r²SCAN gives a hydrogen atom occupying a nitrogen lattice site in ordered Ga0.125Al0.875N (Cm, No. 8) (ordered alloy, 4b site with 3 Al and 1 Ga nearest neighbors at an average distance of 1.90 Å) a d_min(H–Ga), q = +2 of 2.02 angstrom, an off-center displacement of H (charge state +2) of 0.13 angstrom, a d_min(H–Al), q = 0 of 1.66 angstrom, an off-center displacement of H (charge state 0) of 1.11 angstrom, a d_min(H–Al), q = -1 of 1.71 angstrom and an off-center displacement of H (charge state -1) of 1.13 angstrom.
r²SCAN predicts that a hydrogen atom occupying a nitrogen lattice site in gallium(III) nitride (GaN) has a d_min(H–Ga), q = +2 of 2.06 angstrom, an off-center displacement of H (charge state +2) of 0.07 angstrom, a d_min(H–Ga), q = 0 of 1.63 angstrom and an off-center displacement of H (charge state 0) of 1.20 angstrom.
DD-RSH-CAM predicts that H on O's site in α-Ga2O3 (R-3c) has a d_min(H–Ga), q = +1 of 1.89 angstrom and an off-center displacement of H (charge state +1) of 0.25 angstrom.